Computed values

CaIrIn$_{4}$ in No. 51 by DFT-r2SCAN -> rigidity modulus 40 GPa, modulus of elasticity 102 GPa
MnRhPo in F-43m by DFT-r2SCAN -> rigidity modulus 28 GPa, modulus of elasticity 76 GPa
KNbTeO6 in P312 by DFT-r2SCAN -> K$_{0}$ 55 GPa
KCu3Ni3Sc(P2O7)4 in P2 by HSEsol -> formation enthalpy -2.17 eV/atom
TlCo$_{3}$O$_{6}$ in No. 63 by DFT-r2SCAN -> density ρ 6.98 g/cm3, cohesive energy (E$_{coh}$) 4.51 eV/atom
Ag$_{4}$Hg$_{3}$Sn$_{2}$Se$_{9}$ in No. 1 by r2SCAN+rVV10 -> magnetization M 0.00 μB per atom
Ti2W4CdBi2 in I4/mmm by DFT-r2SCAN -> density ρ 12.30 g/cm3, cohesive energy (E$_{coh}$) 5.22 eV/atom, DOS at the Fermi level 0.527 per eV per atom
SiS$_{2}$ in No. 137 by DFT-PBEsol -> K$_{0}$ 25 GPa